Calculated properties

L10 CrPt was studied in r2SCAN meta-GGA, where its magnetic moment equals 0.00 μB/atom.
Within r2SCAN+rVV10, Ag₂CdSiSe₃S [Pc] is found to have a shear modulus of 13 GPa and a Young's modulus of 36 GPa.
Ga replacing Si in Cd₂SnSiP₄ [I4̄] was studied in r2SCAN, against HSE06's band edges, where its defect's donor level, below the conduction-band bottom equals 1.76 eV, its defect's acceptor level, above the valence-band top equals 0.19 eV and its defect's deepest level, from the nearer band edge equals 0.19 eV.
The (100) facet of BaZn(CN₂)₂ [Pbca] was studied in r2SCAN+rVV10, where its surface energy equals 0.56 J/m2.
Within r2SCAN meta-GGA, AlB2-type magnesium diboride is found to have a magnetic moment of 0.00 μB/atom.
PrBi₂O₄Br [P4/mmm] was studied in r2SCAN meta-GGA, where its shear modulus equals 36 GPa and its Young's modulus equals 92 GPa.
AlGeTe3 [R-3] (carriers: holes) was studied in HSE06 hybrid DFT (remark: or more), where its hole mass in HSE06, in the heaviest direction equals 50 mₑ.
La₅GeSe₄ [I4/m] was studied in r2SCAN meta-GGA, where its density equals 6.19 g/cm³, its energy above competing phases equals 1 meV/atom, its cohesive energy equals 5.43 eV/atom and its states at Fermi level equals 0.47 per eV per atom.